When Ge2 Ru1 S14 Sm6 in P3, no. 143 is calculated with r2SCAN, the heat of formation is -1.73 eV per atom.

When Co15 S32 Y1 Zn8 in R-3m, no. 166 is calculated with r2SCAN, the heat of formation is -0.70 eV per atom.

We ran r2SCAN on Ag9 Ga2 Pt7 in P3m1, no. 156 and found that its heat of formation is -0.20 eV per atom.

When La1 Ni2 Pa1 Si2 in P-3m1, no. 164 is calculated with r2SCAN, the heat of formation is -0.75 eV per atom.

When Ba5 F36 Ge1 K5 Li5 Tl2 Zn6 in Cm, no. 8 is calculated with r2SCAN, the heat of formation is -3.12 eV per atom.

We ran HSEsol on NaMg16Zn15HTe31 in Cm and found that its heat of formation is -0.75 eV per atom.

When Si2 Ti2 V1 in P4/mbm, no. 127 is calculated with r2SCAN, the heat of formation is -0.74 eV per atom.

When Ni5 Si2 Zn4 in Immm, no. 71 is calculated with r2SCAN, the heat of formation is -0.31 eV per atom.

When Mn3Pt5 in Cmmm is calculated with r2SCAN, the heat of formation is -0.64 eV per atom.

When Ca1 Cu2 O2 in I4₁/amd, no. 141 is calculated with r2SCAN, the heat of formation is -1.54 eV per atom.

When Cu24 O32 Pd1 Sr7 in Cmm2, no. 35 is calculated with r2SCAN+U, the heat of formation is -1.27 eV per atom.

We ran r2SCAN+rVV10 on Cs1 Li2 Sb1 in P-3m1, no. 164 and found that its heat of formation is -0.63 eV per atom.

We ran r2SCAN+rVV10 on Cs3 Nb1 S3 Te1 in Pm, no. 6 and found that its heat of formation is -1.39 eV per atom.

We ran r2SCAN on ordered Cd₀.₅Zn₀.₅GeP₂ in I-4, no. 82 and found that its heat of formation is -0.22 eV per atom.

When S9 Se4 Ta7 in R3, no. 146 is calculated with r2SCAN+rVV10, the heat of formation is -1.15 eV per atom.

We ran r2SCAN on Mg1 Mn1 Sc4 Te8 in F-43m, no. 216 and found that its heat of formation is -1.26 eV per atom.

When Al1 B1 Li2 S4 in I-4, no. 82 is calculated with HSE06, the heat of formation is -1.13 eV per atom.

When Al3 B20 Hf7 in P6/mmm, no. 191 is calculated with r2SCAN, the heat of formation is -0.73 eV per atom.

When Ac3 In1 La2 Ni2 Pd2 in P2/m, no. 10 is calculated with r2SCAN, the heat of formation is -0.51 eV per atom.

We ran r2SCAN on Mg1 Mn1 Sc4 Se8 in F-43m, no. 216 and found that its heat of formation is -1.76 eV per atom.

When La6 Li2 O26 Si6 Y2 in P-1, no. 2 is calculated with r2SCAN, the heat of formation is -3.35 eV per atom.

We ran r2SCAN+rVV10 on Ag2 Rb1 Ta1 Te4 in I-42m, no. 121 and found that its heat of formation is -0.34 eV per atom.

We ran r2SCAN+rVV10 on hafnium disulfide in Pnma, no. 62 and found that its heat of formation is -1.79 eV per atom.

We ran r2SCAN on Fe3 Pa1 in P6₃/mmc, no. 194 and found that its heat of formation is 0.17 eV per atom.